Simulation summary

ZrMoSi₄ (No. 3) by LDA -> density of states within about 0.4 eV of the Fermi energy 0.301 states/eV per atom
MoSTe (No. 216) by PBEsol (remark: doubtful: the average over energy may be far from the value at the Fermi level itself, and can even change the other way) -> density of states within about 0.4 eV of the Fermi energy 0.693 states/eV per atom
HfTa2Nb3C6 (Cm), +3% biaxial strain in the (100) plane, other dimensions held by PBE -> density of states within about 0.4 eV of the Fermi energy 0.339 states/eV per atom
Ti₂HfO₅ (No. 8), under biaxial strain of -2.4% in the (001) plane by PBE -> density of states within about 0.4 eV of the Fermi energy 0.306 states/eV per atom
RuCo (No. 166) by r²SCAN -> density of states within about 0.4 eV of the Fermi energy 1.088 states/eV per atom, largest on-site spin moment 1.958 Bohr magnetons
TaMo3S6Se2 (Imm2), +1% uniaxial strain along [100] by AM05 (remark: doubtful) -> density of states within about 0.4 eV of the Fermi energy 0.233 states/eV per atom
ordered Ge₀.₅Si₄.₅C (No. 156), (0001) in-plane biaxial strain of +2.25%, no out-of-plane cell relaxation by optB86b-vdW -> density of states within about 0.4 eV of the Fermi energy 0.078 states/eV per atom
Co₂ZnSn (No. 123), ↑↓↑↓ spin stacking of (100) planes by PBEsol -> density of states within about 0.4 eV of the Fermi energy 0.680 states/eV per atom, largest on-site spin moment 0.288 Bohr magnetons, relative energy (reference: run with ferromagnetic initial moments) -0.26 meV per Co atom
TiMo₃S₄Se₄ (No. 25), under biaxial strain of +2% in the (010) plane by LDA (remark: doubtful: the average over energy may be far from the value at the Fermi level itself, and can even change the other way) -> density of states within about 0.4 eV of the Fermi energy 0.340 states/eV per atom
GeSi3C3Sn (P3m1), at 2 GPa by WC -> density of states within about 0.4 eV of the Fermi energy 0.158 states/eV per atom
HfSnSe₄ (No. 8) by PBEsol -> density of states within about 0.4 eV of the Fermi energy 0.383 states/eV per atom
Pt₃Ni₅Si₈ (No. 8) by LDA -> density of states within about 0.4 eV of the Fermi energy 0.306 states/eV per atom
ordered Ta₀.₂₅Nb₀.₇₅O₂ (No. 65) by PBE -> density of states within about 0.4 eV of the Fermi energy 0.472 states/eV per atom
W₂MoReSe₈ (No. 6) by PBE+D3(BJ) -> density of states within about 0.4 eV of the Fermi energy 0.300 states/eV per atom
CoNi3Si8 (Cmmm), -0.5% biaxial strain in the (001) plane by PBEsol -> density of states within about 0.4 eV of the Fermi energy 0.192 states/eV per atom, ΔE vs. the undeformed cell 0.674 meV per atom, average of the two in-plane principal stresses (tension taken as positive) -1.654 GPa
Ti3Cr3Al2C4 (P-3m1) by PBE -> density of states within about 0.4 eV of the Fermi energy 0.582 states/eV per atom, DOS spin polarization near EF 17.70 %, largest on-site spin moment 0.504 Bohr magnetons